## cubic CdSe(110) on top of zinc-blende ZnTe(110)
r2SCAN+rVV10 with HSE06 band edges results
remark: this method missed its lab check
valence offset (film less substrate): -0.74 eV
experiment: the interface of ZnTe with CdSe: valence band offset = 0.7 eV (ZnTe's edge is the higher, derived from conduction offset and gaps)

## tetragonal TmOI(001) on top of rhombohedral Ba2BiSbO6(01-12)
r2SCAN+rVV10 with HSE06 band edges results
remark: 4f levels left out
valence offset (film less substrate): -1.32 eV
conduction offset (film less substrate): 0.09 eV

## rhombohedral Bi2Te3(0001) on top of monoclinic Bi2In4S9(001)
r2SCAN+rVV10 with HSE06 band edges results
valence offset (film less substrate): 0.67 eV
conduction offset (film less substrate): -1.42 eV

## cubic CdTe(111)B on top of tetragonal BaTe3(100)
r2SCAN+rVV10 with HSE06 band edges results
valence offset (film less substrate): 0.03 eV
conduction offset (film less substrate): -0.05 eV

## trigonal CaMg2Sb2(0001) on top of hexagonal K3Bi(0001)
r2SCAN+rVV10 with HSE06 band edges results
remark: this method missed its lab check
valence offset (film less substrate): -0.39 eV

## F-43m CuCl(110) on Fd-3m Si(110), fit 2
r2SCAN+rVV10 with HSE06 band edges results
remark: this method missed its lab check
valence offset (film less substrate): 0.02 eV

## orthorhombic LaAsTe(100) on top of hexagonal K3Sb(0001)
r2SCAN+rVV10 with HSE06 band edges results
remark: this method missed its lab check
valence offset (film less substrate): 0.00 eV

## tetragonal ZnSnAs2(101) on top of tetragonal AgGaSe2(101)
r2SCAN+rVV10 with dielectric-dependent hybrid r2SCAN band edges results
remark: this method missed its lab check
valence offset (film less substrate): 0.59 eV
conduction offset (film less substrate): -0.39 eV

## P42/mnm MgF2(100) on Fd-3m C(110)
r2SCAN+rVV10 with HSE06 band edges results
valence offset (film less substrate): -4.55 eV
conduction offset (film less substrate): -0.22 eV

## 6H SiC(0001)B on P-3m1 Hf2N2S(0001)
r2SCAN+rVV10 with HSE06 band edges results
valence offset (film less substrate): 0.87 eV
conduction offset (film less substrate): 2.03 eV

## tetragonal ZnSnAs2(100) on top of cubic InAs(100), coincidence cell 3
r2SCAN+rVV10 results
remark: not checked against measurements
valence offset (film less substrate): 0.17 eV

## tetragonal ZrO2(100) on top of trigonal SiO2(10-10)
r2SCAN+rVV10 with HSE06 band edges results
valence offset (film less substrate): 0.62 eV
conduction offset (film less substrate): -1.55 eV

## cubic SiGe(110) on top of tetragonal CuAlSe2(110)
r2SCAN+rVV10 results
remark: not checked against measurements
valence offset (film less substrate): 0.67 eV
conduction offset (film less substrate): -0.17 eV

## γ-AgI(100) on top of chalcopyrite ZnSnSb2(100), coincidence cell 3
r2SCAN+rVV10 with HSE06 band edges results
remark: not checked against measurements
valence offset (film less substrate): -0.78 eV
conduction offset (film less substrate): 1.13 eV

## cubic PbSe(110) on top of orthorhombic GeSe(001)
r2SCAN+rVV10 with HSE06 band edges results
remark: this method missed its lab check
valence offset (film less substrate): -0.11 eV
conduction offset (film less substrate): -1.28 eV

## chalcopyrite MgGeAs2(001) on top of cubic InP(100)
r2SCAN+rVV10 with dielectric-dependent hybrid r2SCAN band edges results
remark: not checked against measurements
valence offset (film less substrate): 0.17 eV
conduction offset (film less substrate): 0.31 eV

## P4mm BaTiO3(100) on P63/mmc MoS2(0001)
r2SCAN+rVV10 with HSE06 band edges results
valence offset (film less substrate): -1.37 eV
conduction offset (film less substrate): 0.46 eV

## tetragonal CdSnP2(100) on top of cubic PbS(100)
r2SCAN+rVV10 with HSE06 band edges results
remark: this method missed its lab check
valence offset (film less substrate): -0.18 eV
conduction offset (film less substrate): 0.72 eV

## cubic Li2Se(111) on top of rhombohedral Bi2Te2Se(0001)
r2SCAN+rVV10 with HSE06 band edges results
remark: this method missed its lab check
valence offset (film less substrate): 0.24 eV
conduction offset (film less substrate): 3.68 eV

## monoclinic Ag2SiS3(001) on top of cubic BP(100)
r2SCAN+rVV10 with HSE06 band edges results
valence offset (film less substrate): -1.12 eV
conduction offset (film less substrate): -0.55 eV

## monoclinic HfSe3(001) on top of rhombohedral GeTe(11-20)
r2SCAN+rVV10 with HSE06 band edges results
remark: this method missed its lab check
valence offset (film less substrate): -0.55 eV

## rhombohedral Ge4As2Te7(0001) on top of monoclinic V2O5(001)
r2SCAN+rVV10 with HSE06 band edges results
valence offset (film less substrate): 2.62 eV
conduction offset (film less substrate): -0.09 eV

## cubic GaAs(111)B on top of cubic AlAs(111)A, coincidence cell 3
HSE results
remark: not checked against measurements
valence offset (film less substrate): 0.53 eV
conduction offset (film less substrate): -0.11 eV
experiment: the interface of GaAs with AlAs: valence band offset = 0.42 eV (in size), conduction band offset = 0.29 eV (AlAs's edge is the higher, 300 K)

## cubic C(100) on top of hexagonal MoTe2(0001)
r2SCAN+rVV10 with HSE06 band edges results
valence offset (film less substrate): -0.85 eV
conduction offset (film less substrate): 3.26 eV

## cubic C(111) on top of trigonal CaZn2P2(0001)
r2SCAN+rVV10 with HSE06 band edges results
valence offset (film less substrate): -0.10 eV
conduction offset (film less substrate): 3.70 eV

## cubic C(110) on top of orthorhombic Pb3O4(100)
r2SCAN+rVV10 with HSE06 band edges results
remark: this method missed its lab check
valence offset (film less substrate): -0.01 eV
conduction offset (film less substrate): 3.58 eV

## trigonal Te(10-10) on top of orthorhombic FeSe2(101)
r2SCAN+rVV10 with HSE06 band edges results
valence offset (film less substrate): 0.61 eV
conduction offset (film less substrate): -0.58 eV

## I4/mmm Ca4Bi2O(001) on Fd-3m Si(111)
r2SCAN+rVV10 with HSE06 band edges results
remark: this method missed its lab check
valence offset (film less substrate): 0.39 eV
conduction offset (film less substrate): 0.12 eV

## orthorhombic FeSe2(101) on top of cubic AlP(110)
r2SCAN+rVV10 with HSE06 band edges results
valence offset (film less substrate): 0.66 eV
conduction offset (film less substrate): -0.06 eV

## spinel MgSc2S4(110) on top of cubic C(110)
r2SCAN+rVV10 with HSE06 band edges results
valence offset (film less substrate): -0.19 eV
conduction offset (film less substrate): -2.88 eV

## R-3m Bi2Te2Se(0001) on Pnma CuSbS2(100)
r2SCAN+rVV10 with HSE06 band edges results
remark: this method missed its lab check
valence offset (film less substrate): -0.29 eV
conduction offset (film less substrate): -1.64 eV

## chalcopyrite ZnSnSb2(101) on top of chalcopyrite AgAlTe2(101), coincidence cell 2
r2SCAN+rVV10 results
remark: this method missed its lab check
valence offset (film less substrate): 0.51 eV